Simulation summary

cyclo[C(CH3)(SiH3)CHCHCHCH] adsorbed on Si-terminated HfSi(210) (axes b < c < a) by rev-vdW-DF2 (remark: this method missed its lab check on binding energies) → ΔG_ads (harmonic approximation, 200 °C, 10 Pa) -0.58 eV, ΔG_ads (harmonic approximation, 300 °C, 10 Pa) -0.28 eV, ΔG_ads (harmonic approximation, 400 °C, 10 Pa) 0.01 eV
Cl-for-O substitution in amorphous In-Ga oxide with 1 In to every 1 Ga, threefold O site in the pristine host with Ga at 1.83 Å and In at 2.09 and 2.10 Å, EF = EC, ½Cl2 and ½O2 as references by HSE06 (relaxed in HSE06) (remark: a learned potential made the glass; not checked against measurements; one site in one model; includes a lasting rearrangement of the glass) → energy of formation for charge state +1 1.47 eV